formula & space group & system & functional & E$_{vac}$ − E$_F$ [eV] \\
\hline
CaNd$_3$Te$_4$ & R$\bar{3}$m & (01$\bar{1}$8) facet & r²SCAN & 2.72 \\
MgAl$_3$ & P3m1 & (11$\bar{2}$0) facet & r²SCAN & 4.18 \\
KGa3Al2SnP6 & P3m1 & (11-20) surface & r²SCAN & 4.57 \\
Ru$_2$VSi & P4/mmm & (001) facet & r²SCAN & 4.98 \\
Ba3Au4Ga4 & Immm & (114) surface & r²SCAN & 2.92 \\
LiTl2IrO6 & P21/c & (10-1) surface & r²SCAN & 5.12 \\
ScRh$_2$In & I4/mmm & (114) facet & r²SCAN & 4.30 \\
MgTiB$_4$ & Pmmm & (011) facet & r²SCAN & 3.58 \\
Ca$_3$Y$_2$C$_{10}$ & Immm & (130) facet & r²SCAN & 2.83 \\
KBaAu4 & P6/mmm & (11-24) surface & r²SCAN & 3.19 \\
NaSc₃S₄(011̄8) surface & #166 & - & r²SCAN+rVV10 & 2.99 \\
C15 HfCo$_2$ & Fd$\bar{3}$m & (311) facet & r²SCAN & 4.24 \\
CsCu$_4$S$_3$ & P4/mmm & (001) facet & r²SCAN+rVV10 & 1.25 \\
Co2Pt & Cmcm & (311) surface & r²SCAN & 4.88 \\
HfZrB$_4$ & P6/mmm & (10$\bar{1}$3) facet & r²SCAN & 4.00 \\
RuRh$_3$ & R$\bar{3}$m & (10$\bar{1}$1) facet & PBEsol & 5.00 \\